Calculated properties

Q: What does DFT-PBEsol give for Al3AgNiPtZr3 (space group P-6, No. 174)?
A: The average DOS within approximately ±0.2 eV of the Fermi level is 0.600 states/eV per atom, the modulus of rigidity (Hill average) is 53.20 GPa, the E_Hill is 142.2 GPa, the elastic stiffness coefficient c11 is 209.6 GPa, the elastic stiffness coefficient c12 is 90.59 GPa and the elastic stiffness coefficient c13 is 133.4 GPa.

Task: estimate the vdW-DF2 result for SnTi3 (space group Pm-3m, No. 221) (-0.8% isotropic strain within the (001) plane) (remark: doubtful).
Answer: ⟨vF⟩ 1.679 10⁵ m/s

Task: estimate the DFT-PBEsol result for Pb2Rh (space group Fddd, No. 70).
Answer: average DOS within approximately ±0.4 eV of the Fermi level 0.581 states/eV per atom

Q: What does DFT-HSE06 give for PdRb2H6 (space group Fm-3m, No. 225) (+1% isotropic strain within the (001) plane)?
A: The density is 2.944 g/cm³, the average nearest-neighbor distance ⟨dNN⟩ is 1.949 angstrom, the minimum first-shell coordination distance d_min of Pd is 1.625 angstrom, the maximum first-shell Pd–neighbour separation r_max is 1.625 angstrom and the strain component in the direction normal to (001) is -0.763 %.